{"formula": "Si–N bond rupture upon H3PO4 attack on the silicon nitride model compound Si(NH2)2F-NHSiH3 in aqueous media", "case": "1 further explicit water, etchant at 1 mol/L, associative path", "xc": "PBE0-D3(BJ)/SMD//B3LYP-D4", "remark": "this method missed its lab check", "Gibbs free energy of the third intermediate (adduct) relative to the separated reactants at 25 °C [kJ mol⁻¹]": -66.3, "ΔG(INT4) vs. separated reactants (adduct, 25 °C) [kJ mol⁻¹]": -78.1, "G(fifth intermediate, adduct) − G(separated reactants) at 25 °C [kJ mol⁻¹]": -95.8, "TS6 Gibbs energy vs. free reactants (Si-N bond rupture, 25 °C) [kJ mol⁻¹]": -67.8, "ΔG of the product complex vs. separated reactants (25 °C) [kJ mol⁻¹]": -100.2}
{"formula": "the gas-phase ion-pair formation e⁻ + InMe(NH2) → In(NH2)⁺ + CH3⁻ + e⁻", "xc": "CCSD(T)//ωB97X-D3(BJ)", "remark": "not checked against measurements", "thermochemical reaction threshold ΔE(0 K) [eV]": 8.61}
{"formula": "Si", "case": "nearest-neighbor Fe_i–H_i pair, charge 0, spin 3/2, about Cs symmetry, nucleus: Si with 4 Si at 2.36 to 2.39 Å and 1 Fe at 2.88 Å, 2.88 Å from the atom with the most spin, mean of 2 alike", "xc": "HSE", "remark": "the isotropic part lacks core polarization", "²⁹Si A-tensor principal component of least magnitude [MHz]": -7.96, "intermediate-magnitude principal value of the ²⁹Si hyperfine tensor [MHz]": -8.60, "²⁹Si principal hyperfine coupling constant of largest magnitude [MHz]": -9.78}
{"formula": "the gas-phase reaction MoI2 → MoI + I", "xc": "PBE0-D3(BJ)", "Mo-I bond length to the leaving ligand in the reactant [Å]": 2.604, "Σ(Wiberg-Mayer bond orders) to the leaving ligand": 1.01, "relaxed stretching force constant of the bond being broken [N/m]": 169, "sum of Bader atomic charges over the leaving ligand in the reactant [e]": -0.45, "electronic dissociation energy with fragments kept at their geometries in the reactant [kJ mol⁻¹]": 278}
{"formula": "the gas-phase dissociative ionization e⁻ + NCl3 → NCl2⁺ + Cl + 2 e⁻", "xc": "B2GP-PLYP-D3(BJ)//ωB97X-D3(BJ)", "remark": "not checked against measurements", "thermochemical reaction threshold ΔE(0 K) [eV]": 11.38}
{"formula": "Σ55 (756)[11-2] symmetric tilt grain boundary in bcc Ta", "xc": "PBEsol + SOC + Landauer transport", "remark": "the same calculation in r2SCAN missed its lab check", "specific resistance (resistance × area) [fΩ m²]": 0.571, "⟨R⟩, average electron reflection probability [%]": 50.1, "Landauer–Büttiker conductance per unit area [×10¹⁵ S/m²]": 0.8773}
{"formula": "bare Ge(100), with buckled dimers (p(2×2))", "case": "C atom (bonded to H, O and 2 C) of intact adsorbed iPrOH, coverage 0.78 per nm²", "xc": "r²SCAN on r²SCAN+rVV10 geometries", "remark": "less sure, as electrons probably drifted into a level that the hole pulls down", "Bader charge of C with the core hole (hole charge included) [e]": -0.65, "adsorbate's uptake of Bader electrons in response to core ionisation (overstates the charge transfer)": 0.20}
{"formula": "C-type Y2O3", "case": "nearest-neighbor F_O–N_O pair, charge 0, C1 symmetry, local vibrational mode: the only one", "xc": "r²SCAN", "remark": "may lie within the host's longitudinal optical band", "KE(defect N)/KE(mode)": 0.67, "kinetic energy distribution (KED) fraction for one yttrium atom 2.20 Å from the defect's nitrogen": 0.02, "vibration angle of the defect's N atom from a ⟨111⟩ direction [degrees]": 9}
{"formula": "beta-Si3N4", "case": "nearest-neighbor Ti_Si–H_i pair, charge 0, spin 1/2, about Cs symmetry, nucleus: Si with 4 N at 1.69 to 1.76 Å, 2.96 Å from the atom with the most spin, mean of 2 alike", "xc": "HSE", "local spin population from Voronoi analysis [electrons]": 0.009, "atomic d spin population ρd (PAW sphere) [electrons]": 0.002}
{"formula": "quartz-type GeO2", "case": "nearest-neighbor V_O–V_O pair, charge +1, spin 1/2, about C1 symmetry, nucleus: O with 2 Ge at 1.73 to 1.78 Å, 1.78 Å from the atom with the most spin, the higher in isotropic coupling's size of 2 such", "xc": "PBEsol on HSE06 geometries", "remark": "this charge is never the stable one", "¹⁷O A_iso [MHz]": -70.4, "b(¹⁷O) in A∥ = a + 2b [MHz]": -7.91, "¹⁷O quadrupole coupling constant [MHz]": -7.22, "local spin population from Voronoi analysis [electrons]": 0.055}
{"formula": "rutile-type TiO2 with 5 Hf substituted for Ti per 8 formula units", "case": "single SQS, zero stress, space group Imm2, ideal rutile axes with a ≤ b", "xc": "r²SCAN+rVV10", "remark": "this method missed its lab check; the cell is polar, so this may be a frozen ferroelectric's response; undoped rutile TiO2 comes out much too soft", "soft-mode frequency ωs in the a direction [cm^-1]": 196, "soft-mode frequency (E ∥ b) [cm^-1]": 196, "polar soft-mode frequency ωSM along c [cm^-1]": 252, "proportion of the ionic dielectric response along a arising from the soft phonon": 0.45, "proportion of the ionic dielectric response along b arising from the soft phonon": 0.45, "relative weight of the soft mode in the phonon part of the permittivity (E ∥ c)": 0.68}
{"formula": "Mg2Hg", "sg": "Pnma, orthorhombic", "case": "r2SCAN cell and atomic positions, with c > a > b", "xc": "HSE06 + Boltzmann transport with a constant mean free path", "remark": "not checked against measurements", "three-axis-averaged transverse orbital Δρ/ρ(0) at Bℓ = 100 T nm (ℓ the mean free path) [%]": 5.0, "three-axis-averaged transverse orbital Δρ/ρ(0) at Bℓ = 1000 T nm (ℓ the mean free path) [%]": 88, "longitudinal orbital magnetoresistance Δρ/ρ at Bℓ = 100 T nm, averaged over three axes [%]": 2.7, "longitudinal orbital magnetoresistance Δρ/ρ at Bℓ = 1000 T nm, averaged over three axes [%]": 38}
{"formula": "gaseous [Sc(OtBu)3]2", "xc": "PBE0-D3(BJ)", "permanent dipole moment [D]": 0.77, "ε_HOMO [eV]": -7.08, "calculated E_LUMO − E_HOMO [eV]": 6.49, "ZPVE [kJ mol⁻¹]": 1979.0, "S°(298 K) [J/(mol K)]": 1094, "harmonic wavenumber of the strongest infrared band [cm^-1]": 1070}
{"formula": "second intermediate in the aqueous cleavage of the Si-Si bond of Si(SiH3)(CH3)(OH)-SiH3 (a cluster model of silicon with carbon) by HF2⁻", "case": "3 further explicit waters, etchant at 1 mol/L, associative path; at this point: with the bond broken and a new group on the center", "xc": "ωB97M-V/SMD//B3LYP-D4", "IAO partial charge of the central Si [e]": 1.46, "IAO partial charge of the leaving silicon atom [e]": -0.24, "Si–F Wiberg index for the newly created bond": 0.60}
{"formula": "Ni 3-atom cluster supported on TiN(111) with a complete O layer occupying the next layer of N sites", "case": "most favorable adsorption geometry found, cluster unreacted with the surface", "xc": "r²SCAN+rVV10", "remark": "this method missed its lab check; rests on an intact structure that is metastable against reacting with the surface; an idealized termination", "energy cost of splitting off one atom as an isolated adatom [eV]": 1.46}
{"formula": "Si3H8* dissociation to SiH3SiH2SiH2* + H* over the hexagonal MoSi2(10-11) surface with Si termination", "xc": "RPBE//rev-vdW-DF2", "remark": "the saddle has no imaginary mode on a rigid slab; the saddle is mainly another motion than the bond's breaking", "transition-state energy relative to the gas-phase reactant [eV]": 0.72}
{"formula": "HfF4(100) surface", "case": "reaction HfCl* + F* + SiCl4(g) → HfCl2* + SiFCl3(g) at a top Hf atom (originally bonded to 6 F), surface area of 1.52 nm² per cell", "xc": "HSE06-D3(BJ)//r²SCAN+rVV10", "remark": "not checked against measurements; a state may be metastable", "reaction energy of the ligand's uptake [eV]": -0.17}
{"formula": "2-atom Re cluster on the bare α-Al2O3(0001) surface", "case": "most favorable adsorption geometry found, cluster unreacted with the surface", "xc": "GGA-PBEsol", "remark": "the same calculation in r2SCAN+rVV10 missed its lab check; the flat form isn't level", "energy gain per atom on clustering of isolated adatoms (positive if clustering is favourable) [eV]": 2.72, "energy cost of splitting off one atom as an isolated adatom [eV]": 5.43, "per-atom energy with the bulk metal as zero [eV]": 4.59, "energy released per atom on forming the adsorbed cluster from free gas-phase atoms (positive if exothermic) [eV]": 4.20}
{"formula": "amorphous HfO2 surface with an OH density of 6.7 nm⁻²", "case": "reaction O-H* + HfCp(NMe2)3 → O-Hf(C5H5)(NMe2)2* + HNMe2 (HfCp(NMe2)3 = (cyclopentadienyl)tris(dimethylamido)hafnium) at a full inhibitor layer of 3-hexyne (bound by hexyne + H* → C6H11*; 2.5 per nm²), less one molecule per cell,, A = 1.19 nm² per cell", "xc": "ωB97M-V//r²SCAN+rVV10", "remark": "not checked against measurements; a spectator ligand has slipped on or left its metal; one patch of a glass that a learned potential made", "reaction energy with the products still adsorbed, referenced to the separated reactants [eV]": -1.22}
{"formula": "H-covered diamond(111)", "case": "reaction H(g) + H* → H2(g) (abstraction by a radical) at a surface C atom, A = 0.88 nm² per surface cell", "xc": "r²SCAN+rVV10", "zero-point correction to Ea from the adsorbed state [eV]": -0.07, "zero-point vibrational contribution to the energy of the activated complex, relative to the separated reactants [eV]": -0.06, "zero-point energy correction to the adsorption energy before reaction [eV]": 0.01, "zero-point energy correction to the reaction energy from the separated reactants to the separated products [eV]": -0.07}
{"formula": "melt-quenched amorphous InGaZnO4 (quench rate 270 K/ps)", "case": "O atom (bonded to 3 Ga at 1.89 to 1.94 Å), pristine, quenched model 1", "xc": "LAK on r²SCAN geometries", "remark": "such values missed their lab check; a learned potential made the glass", "¹⁷O quadrupole coupling constant (C_Q) [MHz]": 4.47}
{"formula": "(Lu, Ta) co-doped monoclinic ZrO2 (P21/c) with 3.12% Lu and 3.12% Ta on the cation sites", "case": "relaxed lattice parameters and positions (zero stress), one Zr30LuTaO64 SQS, no configurational averaging", "xc": "r²SCAN", "remark": "not checked against measurements", "orientationally averaged ε∞": 4.86}
{"formula": "Ga-site Sn with added H close to the a-HfO2/a-InGa3Zn2O8 interface", "case": "in the amorphous InGa3Zn2O8, 6.3 Å away from interface 1", "xc": "r²SCAN", "remark": "one site in one model; not checked against measurements", "energy to release H to an interstitial site 4.9 Å into amorphous InGa3Zn2O8, Fermi level at the VBM of amorphous InGa3Zn2O8 [eV]": -0.28, "H binding energy relative to interstitial H 4.9 Å into a-InGa3Zn2O8, positive if bound, EF at midgap of a-InGa3Zn2O8 [eV]": -0.28, "Eb (positive if bound) vs. interstitial H 4.9 Å into amorphous InGa3Zn2O8, EF at the conduction band minimum of amorphous InGa3Zn2O8 [eV]": -0.28}
{"formula": "rock salt GaN with Mg on 12.5% of the cation sites and Ti on 12.5% of the cation sites", "case": "stress-free, one quasi-random Ga36Mg6Ti6N48 cell", "xc": "r²SCAN+rVV10", "volume per cation [Å3]": 18.92}